First-principles data

Q: What does a mean-field microkinetic model on r2SCAN+rVV10//rev-vdW-DF2 (worse than guessing on published processes) give for the thermal ALD cycle IrH(PF3)4 / purge / H2 / purge for Ir on Ir(111) (doses: 10 Pa for 2 s then 100 Pa for 10 s, with 5 s purges) (remark: this model missed its lab check; unlimited, CVD-like growth from an endless supply of gas; not yet steady)?
A: The net number of Ir atoms deposited per unit area per cycle at 200 °C is 0.40 atoms/nm² and the net number of Ir atoms deposited per unit area per cycle at 300 °C is 0.39 atoms/nm².